{"compound": "CsRbSn2I6", "space_group": "#194", "method": "r2SCAN+rVV10", "formation energy from the elements [eV atom⁻¹]": -1.0}